Calculated properties

PBEsol, with HSE06's band energies gives BeTe (F-43m) (carriers: electrons) a valley factor for conduction electrons of 4.3.